WC run on NbAu2 (I4/mmm) finished: calculated band gap Eg = 0.00 eV
TASK run on NaLi2LaBi2 (P-3m1) finished: calculated band gap Eg = 1.10 eV